Simulation summary

Within PBEsol, Y2AuCd in Fm-3m is found to have a bulk modulus B_0 of 79 GPa. Cu2CdSnS4 in Ama2, #40 was studied in MACE-MPA-0 (machine-learned potential), where its energy relative to the ordered I-42m structure equals 78.01 meV atom⁻¹.